First-principles data

Na-for-Ta substitution in amorphous Ta₅₀C₂₅N₂₅, avg. over sites / PBEsol on r2SCAN geometries (remark: not checked against measurements; a learned potential made the glass; only 1 site gave a value; sites were chosen for an easy hop of the host's atom) / defect-pair binding energy with a neighbouring V_Ta (positive: attractive, negative: repulsive): -0.17 eV / vacancy exchange barrier with a neighboring Ta vacancy: 0.46 eV / Ea(vacancy hop) − Ea(Ta self-hop), from barrier difference minus vacancy binding: -1.15 eV
methylated a-SiO₂ representing SiOCH, with surface densities of 2.8 nm⁻² for Si-CH₃ and 1.4 nm⁻² for OH, reaction C4H12NSi* + H2O → C4H13NOSi + H* at a full inhibitor layer of bis(dimethylamino)dimethylsilane (bound by SiMe2(NMe2)2 + H* → SiC4H12N* + C2H7N; 0.7 per nm²), lateral cell area 1.45 nm², under 10 Pa of gas / transition-state theory on rev-vdW-DF2//r2SCAN+rVV10 (remark: r2SCAN+rVV10 missed its lab check on layers' densities and losses; one patch of a glass that a learned potential made; the slab may have a lower form) / Arrhenius activation energy for reaction from the adsorbed state (250 °C): 1.47 eV / log10 of the forward rate constant from the adsorbed state (s⁻¹) at 250 °C: -4.4 / log10 of the back-reaction rate constant in s⁻¹ at 250 °C: -2.5 / Arrhenius activation energy for desorption of the gaseous product at 250 °C: 0.70 eV / log10 k_des (k_des in s⁻¹) for the gaseous product at 250 °C: 11.5 / log10 of the reaction probability at 250 °C: -17.3
polar orthorhombic (Pca21) HfO2 with Sr on 3.12% of the cation sites and compensating vacancies on 1.56% of the O sites, (111) film at -2% biaxial strain, one quasi-random Hf31SrO63 cell, single domain, axis 1 the long one and 3 along the polarization as counted from fluorite / DFT (LDA) (remark: not checked against measurements) / elastic stiffness constant C11: 445 GPa / elastic stiffness constant C22: 399 GPa / elastic stiffness constant C33: 377 GPa / elastic stiffness constant C23: 136 GPa / elastic stiffness constant C13: 148 GPa / elastic stiffness constant C12: 187 GPa
AlRu [Pm3̄m], suspended (111)-oriented film, 0.78 nm in thickness,, 9-atomic-layer slab, Al termination on both surfaces, ordered N overlayer adsorbed on the upper one at a coverage of 6.5 atoms/nm² / DFT-r2SCAN (remark: the adsorbed layer is unstable against desorbing as molecules) / relaxed interlayer spacing d_1,2 (layers numbered from the top): 0.926 angstrom / relaxed interlayer spacing d_2,3 (layers numbered from the top): 0.757 angstrom / relaxed interlayer spacing d_3,4 (layers numbered from the top): 0.824 angstrom
m-HfO₂, F–N complex (Fᵢ–N_O), charge -1, spin 1/2, on the O site with 3 Hf at a mean 2.08 Å, about C1 symmetry, nucleus: O with 3 Hf at 2.04 to 2.09 Å, 2.44 Å from the atom with the most spin / DFT-HSE06 (remark: this charge is never the stable one) / integrated p spin density inside the atomic PAW sphere: 0.057 electrons
amorphous InGaZnO4, O atom (bonded to 2 In and 1 Ga; to 2 In and 2 Ga without the defect; 2.79 Å from the defect) at an O vacancy holding two H (charge +2; as one H on metal and a hydroxyl; the missing O was bonded to 1 Ga and 3 Zn; nearest metals Zn at 1.8 Å, Zn at 1.9 Å, Zn at 2.7 Å, Ga at 3.1 Å and In at 3.4 Å) / HSE06 on r2SCAN geometries (remark: such values missed their lab check; a learned potential made the glass) / ¹⁷O quadrupolar coupling constant C_Q: 4.16 MHz
Fe–Kr pair (neutral atoms, isolated), lowest-energy electronic state found / scalar-relativistic r2SCAN / energy difference ΔE between the second-lowest and lowest electronic configurations found at a separation of 0.35 Å: 0.45 eV / energy difference ΔE between the second-lowest and lowest electronic configurations found at a separation of 0.4 Å: 0.29 eV / energy difference ΔE between the second-lowest and lowest electronic configurations found at a separation of 0.45 Å: 0.61 eV / energy difference ΔE between the second-lowest and lowest electronic configurations found at a separation of 0.5 Å: 0.23 eV / energy difference ΔE between the second-lowest and lowest electronic configurations found at a separation of 1 Å: 0.26 eV / energy difference ΔE between the second-lowest and lowest electronic configurations found at a separation of 1.1 Å: 0.63 eV
alpha-GaN, substitutional Co impurity at the Ga site, charge 0, spin 2, about Cs symmetry, nucleus: Ga with 4 N at 1.94 to 1.96 Å, 3.18 Å from the atom with the most spin / DD-PBE0 on HSE06 geometries / CQ(⁶⁹Ga): 2.37 MHz / Voronoi spin population of the atom: 0.009 electrons
amorphous mixed oxide of indium, gallium and zinc in the atomic proportions 1:4:1, In atom (with a share of the trapped electrons; neighbours O at 2.13, 2.17, 2.20 and 2.63 Å; nearest metal In at 2.92 Å; 4.36 Å from the defect) at interstitial H (charge -1; as a hydroxyl; nearest metals Ga at 2.4 Å, Zn at 2.6 Å, In at 2.8 Å, In at 2.9 Å and Ga at 3.2 Å) / DFT-r2SCAN (remark: not checked against measurements; a learned potential made the glass; metals trap two of the electrons, and in HSE06 such forms are almost never as stable as charge +1; without the cell's charged background, about 0.2 eV higher per unit of positive charge; with the core hole its sign may differ) / initial-state contribution to the In 1s binding energy shift from the average over In atoms in the defect-free film: -0.01 eV / ΔEB(In 1s, initial state) with respect to the same site in the defect-free cell: -0.03 eV
initially bare Si(100), with buckled dimers (p(2×2)), then modified (added F: 1.7 per nm²), recoil ejection of F from the surface, kick along the outward normal to the F atom, which has 1 F-Si bond to the surface and is outermost, 1.18 nm² cell at 0 K / DFT-r2SCAN (remark: this method missed its lab check on differences between elements' cohesive energies) / unrelaxed removal energy of neutral F (all atoms fixed): 5.74 eV
amorphous Ga-Zn-O with Ga:Zn = 5:1, Zn atom (with a share of the trapped electrons; neighbours O at 2.03, 2.03 and 2.04 Å; nearest metal Ga at 2.40 Å; 2.83 Å from the defect) at interstitial H (charge -1; as a hydroxyl; nearest metals Ga at 2.4 Å, Ga at 2.6 Å, Ga at 2.6 Å, Ga at 2.8 Å and Zn at 2.8 Å) / r2SCAN ΔSCF (remark: not checked against measurements; a learned potential made the glass; it may ionize in a larger cell; metals trap two of the electrons, and in HSE06 such forms are almost never as stable as charge +1; includes a lasting rearrangement of the glass; without the cell's charged background, about 0.2 eV higher per unit of positive charge) / core-electron binding energy shift ΔCEBE of Zn 2p from the Zn mean in the defect-free film: -0.29 eV
a-Ta₂O₅ with an OH site density of 4.7 sites/nm², reaction [C2H3O2]* + Ru(tmm)(CO)3 → [C2H3O2]Ru(tmm)(CO)2* + CO (Ru(tmm)(CO)3 = tricarbonyl(trimethylenemethane)ruthenium) at a full inhibitor layer of acetic acid (bound by AcOH + OH* → C2H3O2* + H2O; 3.9 per nm²), less one molecule per cell,, 1.27 nm² supercell / rev-vdW-DF2//r2SCAN+rVV10 (remark: not checked against measurements; from a constrained structure, not a true saddle; one patch of a glass that a learned potential made; the slab has a lower form) / transition-state energy relative to the separated reactants: 0.86 eV / activation barrier from the adsorbed state: 1.87 eV
gas-phase reaction GaMe3(NH2Me) → GaMe3 + MeNH2 / a collision-limit estimate on ωB97M(2)//PBE0-D3(BJ) (remark: not checked against measurements) / upper bound on log10(k∞/s⁻¹) at 200 °C: 9.3 / upper bound on log10(k∞/s⁻¹) at 300 °C: 10.7 / upper bound on log10(k∞/s⁻¹) at 400 °C: 11.7
macedonite (TiPbO₃), substitutional As impurity at the O site, lattice site of multiplicity 1 and Wyckoff letter b, bonded to 1 Ti, bond lengths averaging 1.76 Å / DFT-HSE06 (remark: the host's gap is unsure; not checked against measurements) / (3+/1−) thermodynamic transition level above the valence band edge: 1.59 eV / (3+/1−) thermodynamic transition level below the conduction band edge: 1.56 eV
the reaction COOH* → CO* + OH* on Co/Si-terminated CoSi2(110) / r2SCAN+rVV10//rev-vdW-DF2 (remark: the same calculation in rev-vdW-DF2 missed its lab check; the saddle is mainly another motion than the bond's breaking) / ETS − EIS, with the adsorbed reactant as initial state: 1.03 eV
AbBcA BaCcB-stacked α-In₂Se₃ bilayer with the fourfold-coordinated sides facing outward, sites labeled bottom to top, uppercase for anions, carriers induced equally by top and bottom gates, Fermi-Dirac occupations at 300 K, frozen geometry, potential in the vacuum above minus that below, each extrapolated to midway between the highest and lowest atoms / r2SCAN+rVV10 (remark: this method missed its lab check) / potential step at a p-type carrier density of 3×10¹³ cm⁻²: 7.8 mV / potential step at a p-type carrier density of 1×10¹³ cm⁻²: 12.1 mV / potential step at a p-type carrier density of 0.3×10¹³ cm⁻²: 15.5 mV / electrostatic potential difference across the undoped stack: 17.4 mV / electrostatic potential step Δφ at a 2D electron density of 0.3×10¹³ cm⁻²: 16.5 mV / electrostatic potential step Δφ at a 2D electron density of 1×10¹³ cm⁻²: 13.9 mV